Calculated properties

## monoclinic InGaAlP$_{3}$ (010) surface (Cc, monoclinic), 5.9 Å thick
GGA-PBEsol results
surface energy σ: 0.9 J m⁻²

## cubic V$_{7}$Ru (Im-3m, cubic), neutral antisite ruthenium on the vanadium sublattice (next to 8 V), 32-atom simulation cell
r²SCAN results
average outward displacement of the defect's nearest neighbors: 0.001 Å
largest displacement magnitude among host-lattice atoms: 0.024 Å

## tetragonal Pb$_{4}$SSe$_{2}$Te (110) surface (P4/mmm, tetragonal), 9.2 Å thick
HISS+SOC results
EA: 4.4 eV

## monoclinic Y$_{6}$N$_{5}$F (010) surface (C2/m, monoclinic), 5.2 Å thick
AM05 results
remark: doubtful
work function φ: 2.1 eV

## tetragonal Pt$_{2}$Cu$_{3}$ (P4$_{2}$/m, tetragonal)
r²SCAN+SOC results
density of states N(E) averaged over approximately E$_{F}$ ± 0.4 eV: 0.581 states/eV per atom

## monoclinic VWO$_{5}$ (C2/c, monoclinic)
HSE results
density of states N(E) averaged over approximately E$_{F}$ ± 0.4 eV: 0.314 states/eV per atom

## tetragonal Y$_{5}$RhAu$_{4}$ (101) surface (P4/mmm, tetragonal), 10.3 Å thick
HSE results
theoretical VBM–CBM gap: 0.0 eV

## hexagonal Mn$_{2}$Co$_{2}$SiGe (11-20) surface (P-6m2, hexagonal), 6.0 Å thick
r²SCAN results
remark: doubtful
work function φ: 4.7 eV

## orthorhombic Rb$_{2}$AuBi (Cmcm, orthorhombic)
optB88-vdW results
theoretical largest gap near E$_{F}$: 0.778 eV
theoretical energy gap between occupied and unoccupied states: 0.778 eV

## tetragonal MgSc$_{2}$Sn (P4/mmm, tetragonal), neutral interstitial boron, relative to the pure elements, supercell of 32 atoms
MS-B86bl results
remark: doubtful: it includes the strain energy of another functional's geometry
defect formation energy: 1.1 eV

## rhombohedral Sc$_{4}$Ni$_{2}$ZnGa (10-10) surface (R-3m, rhombohedral), 3.9 Å thick
HSEsol results
remark: doubtful: it includes the strain energy of another functional's geometry
surface energy σ: 1.6 J m⁻²

## trigonal Pt$_{2}$Al$_{3}$ (P-3m1, trigonal), indium-for-aluminum substitution (6-fold site), substitution level 1/27
GGA-PBEsol results
substitutional energy: 1.3 eV